{"compound": "He + Cr system (two neutral atoms in free space)", "system": "lowest electronic state found, positive when Cr carries the partial positive charge", "method": "scalar-relativistic r2SCAN", "net electric dipole at a pair distance of 1.2 Å [D]": -0.77, "net electric dipole at a pair distance of 1.3 Å [D]": -3.01, "net electric dipole at a pair distance of 1.4 Å [D]": -2.85, "net electric dipole at a pair distance of 1.5 Å [D]": -2.67, "net electric dipole at a pair distance of 1.6 Å [D]": -2.47, "net electric dipole at a pair distance of 1.8 Å [D]": -2.05}
{"compound": "a-InGaZnO4 cooled at a rate of 3 × 10¹² K/s", "system": "O atom (neighbours Ga at 1.91 Å (which has 5 O), In at 2.07 Å (5 O), In at 2.12 Å (5 O); 2.42 Å from the defect) at an O vacancy (charge +2; the missing O was bonded to 3 In and 1 Zn; nearest metals In at 2.2 Å, In at 2.3 Å, In at 2.6 Å, Zn at 2.7 Å and Ga at 3.1 Å)", "method": "DFT (r2SCAN)", "remark": "not checked against measurements; a learned potential made the glass; without the cell's charged background, about 0.2 eV higher per unit of positive charge; with the core hole its sign may differ", "initial-state oxygen 1s core-electron binding energy minus its mean value in the film without defects [eV]": 0.21, "initial-state chemical shift of the O 1s XPS binding energy from the same atom's defect-free value [eV]": 0.82}
{"compound": "CHCHCC(a) → C2H2(a) + C2(a) on the molybdenum (321) surface", "method": "harmonic transition-state theory on r2SCAN+rVV10//rev-vdW-DF2", "remark": "the same calculation in rev-vdW-DF2 missed its lab check on barriers", "lg(k_fwd/s⁻¹) at 200 °C": 5.7, "lg(k_fwd/s⁻¹) at 300 °C": 6.9, "lg(k_fwd/s⁻¹) at 400 °C": 7.8, "log10 of the site-normalized backward rate constant in s⁻¹ at unit coverages, 300 °C": -0.1}
{"compound": "rutile TiO2", "space_group": "P4_2/mnm", "system": "magnesium dopant on a titanium site (MgTi), q = -1, S = 1/2, approximate Cs symmetry", "method": "r2SCAN on HSE06 geometries", "remark": "this charge is never the stable one", "summed spin population Σρ(Mg) [electrons]": 0.00, "summed spin population Σρ(O) [electrons]": 1.07, "summed spin population Σρ(Ti) [electrons]": -0.07}
{"compound": "Cu2HfIn", "space_group": "Fm-3m", "method": "r2SCAN+SOC", "remark": "not checked against measurements", "areal ballistic conductance for transport normal to the (001) plane [×10¹⁵ S/m²]": 0.557, "areal ballistic conductance for transport normal to the (110) plane [×10¹⁵ S/m²]": 0.590, "areal ballistic conductance for transport normal to the (111) plane [×10¹⁵ S/m²]": 0.630, "⟨G/A⟩ in the ballistic limit, averaged over all plane normals [×10¹⁵ S/m²]": 0.596}
{"compound": "monoclinic ZrO2", "system": "hydrogen–magnesium complex (H_i–Mg_Zr), charge -1, atom: Mg with 7 O at 2.07 to 2.54 Å and 1 H at 2.11 Å, part of the defect", "method": "PBEsol ΔSCF on r2SCAN geometries", "remark": "such values missed their lab check, which had only other elements; the frozen core may make Mg's shifts 10 to 20% too large", "Mg 2p binding energy minus that of magnesium substituting for zirconium in charge state -2 [eV]": 0.27}
{"compound": "free-standing (001) slab of tetragonal (P42/nmc) Hf0.5Zr0.5O2 with 6 cation layers", "system": "cations ordered in alternating Hf and Zr planes, 3 H2O added to each face of the 26 Å² surface cell, Miller indices for a 3.6 × 3.6 × 5.2 Å cell", "method": "r2SCAN+rVV10", "remark": "not checked against measurements; the film left that phase as it relaxed, and what it became depends on the search", "surface excess stress per side of the slab, parallel to the 5.06 Å cell axis (negative if compressive) [N/m]": -2.82, "excess stress per surface transverse to the 5.06 Å cell edge (positive values tensile) [N/m]": -0.04, "magnitude of the excess shear force per unit length per face along the 5.06 Å cell edge [N/m]": 0.02}
{"compound": "amorphous In-Ga-Zn oxide (In:Ga:Zn = 1:4:1)", "system": "Ga atom (bonded to 4 O; 2.84 Å from the defect) at an O vacancy holding one H (charge +1; as H on metal; the missing O was bonded to 3 Ga; nearest metals Ga at 1.8 Å, Ga at 2.0 Å, Ga at 2.1 Å, Ga at 2.8 Å and Ga at 3.4 Å)", "method": "HSE06 on r2SCAN geometries", "remark": "such values missed their lab check; a learned potential made the glass", "NQCC C_Q for Ga-71 [MHz]": -16.1}
{"compound": "Si–Ge bond oxidation reaction between Si(GeH3)(OH)2-GeH3 (cluster representation of SiGe) and the aqueous H2O2/HF system", "system": "3 further explicit waters, etchant at 1 mol/L, its parts already together, an alternative to the lowest path found, multistep oxidation", "method": "r2SCAN-D4/SMD//B3LYP-D4", "remark": "this method missed its lab check; ωB97M-V's barriers for Ge and SiGe are far above those from measured etch rates", "Gibbs free energy barrier at 25 °C (largest rise from the reactants or any preceding minimum) [kJ/mol]": 62.5}
{"compound": "asymmetric 52.2° Σ75 (3 -4 0)/(2 -11 10) grain boundary of CsCl-type RuAl with interstitial carbon", "system": "125 sites prescreened with a machine-learned potential, this one at rank 113 from the most stable, 0.75 solute atoms per square nanometre", "method": "DFT (r2SCAN)", "remark": "not checked against measurements", "impurity segregation energy measured from its most stable position in bulk RuAl (negative if trapped) [eV]": 1.15}
{"compound": "4H-SiC(0001) slab with every top-layer silicon atom terminated by one OH group", "system": "reaction O-H* + MoO2Cl2 → O-MoOCl2(OH)*, A = 0.98 nm² per cell", "method": "r2SCAN+rVV10", "remark": "not checked against measurements; on the hexagonally stacked one of this polytype's two terraces", "reaction energy to the adsorbed products, relative to the separated reactants [eV]": -0.20}
{"compound": "Cu", "space_group": "Fm-3m", "system": "F adatom on the (111) surface, F adsorbed mid-terrace on unreconstructed vicinal (332), coordinated to 1 terrace Cu, close-packed B-type steps (triangular microfacet), terrace width 11.7 Å, one F per 7.6 Å of step", "method": "DFT (PBEsol)", "Δz above the unrelaxed top layer of the terrace [Å]": 1.84, "d_min(F-Cu) [Å]": 1.84}
{"compound": "tetragonal Nb5Ge3", "system": "r²SCAN geometry", "method": "LAK", "areal ballistic conductance for transport normal to the (001) plane [×10¹⁵ S/m²]": 0.267, "areal ballistic conductance for transport normal to the (100) plane [×10¹⁵ S/m²]": 0.331, "areal ballistic conductance for transport normal to the (110) plane [×10¹⁵ S/m²]": 0.342, "areal ballistic conductance for transport normal to the (101) plane [×10¹⁵ S/m²]": 0.298, "areal ballistic conductance for transport normal to the (111) plane [×10¹⁵ S/m²]": 0.311}
{"compound": "amorphous Al2O3", "system": "reaction Al-O + H2S → Al-SH + H-O of one molecule with one Al-O bond, lowest found in a search over such bonds", "method": "rev-vdW-DF2 on r2SCAN+rVV10 geometries", "remark": "the same calculation in r2SCAN+rVV10 missed its lab check on reaction energies; a learned potential made the glass; the search is unsure in glasses with a metal; the attacked bond doesn't fully break", "product-state energy with the free molecule plus empty glass as the zero of energy (negative = more stable) [eV]": 0.32}
{"compound": "free-standing HfO2 slab (parent phase: polar orthorhombic Pca21, orientation: (001), cation layers: 6)", "system": "polar axis: c, cell area: 26 Å², HF uptake: 2 per face per cell, face labels: as-cut polarization", "method": "one-shot HSE06 on r2SCAN+rVV10 orbitals and geometries", "remark": "not checked against measurements; the film left that phase as it relaxed, and what it became depends on the search", "surface excess energy per unit area relative to the parent crystal and gaseous HF at 0 K, averaged over both sides [J/m²]": -1.049, "formation energy relative to monoclinic P21/c bulk and gas-phase HF at 0 K [meV per cation]": -214.2}
{"compound": "Sn-doped polar orthorhombic HfO2 (Pca2₁) with Sn on 18.8% of cation sites", "system": "stress-free, single Hf26Sn6O64 special quasirandom structure, collective polarization reversal through the Pbcm intermediate with oxygen crossing the cation planes", "method": "DFT (PBEsol)", "remark": "not checked against measurements", "switching barrier Eb [meV per formula unit]": 164.2, "total energy change on polarization reversal with the dopant configuration frozen [meV per formula unit]": 1.2, "ferroelectric polarization Ps along c, half of the total reversal 2P_s [μC/cm²]": 73.2}